bare Ge(100) p(2×2) surface with tilted dimers, Cl atom (bonded to Hf, and to Ge of the surface) of intact adsorbed HfCl4, coverage 0.78 per nm²
functional: HSE06 ΔSCF on r2SCAN+rVV10 geometries
remark: its lab check passed, but had no case like this
Cl 2p3/2 XPS peak position on a binding-energy scale zeroed at the adsorbate-free surface's vacuum level and calibrated with one measured line: 204.06 eV